- orthorhombic LaInO3 (Pnma, no. 62), Mg interstitial: r²SCAN voltage on addition of one Mg atom -1.35 V, volume change on inserting one Mg atom 27.0 Å³, net spin moment change of the simulation cell after inserting one magnesium atom 0.00 μB
- Zr4N5 (C2/m, no. 12), Mg interstitial: r²SCAN (remark: with one Zr atom pushed out of its site) voltage on addition of one Mg atom 0.49 V, volume change on inserting one Mg atom -1.6 Å³
- Sr2Fe2OSe2F2 (I4/mmm), interstitial Mg: r²SCAN (remark: with one Fe atom pushed out of its site) voltage on addition of one Mg atom -0.14 V, volume change on inserting one Mg atom 26.1 Å³
- Mg2Pt6B (P4/mmm, no. 123), native Mg interstitial: r²SCAN (remark: with one Pt atom pushed out of its site) voltage on addition of one Mg atom -0.52 V, volume change on inserting one Mg atom 22.8 Å³
- Fe15Ir (Pm-3m, no. 221), Mg interstitial: r²SCAN (remark: with one Fe atom pushed out of its site) voltage on addition of one Mg atom -2.65 V, volume change on inserting one Mg atom 30.3 Å³